Calculated properties

## In2AlAsSe3 in P2221
r²SCAN+rVV10 results
static dielectric constant ε0: 11.4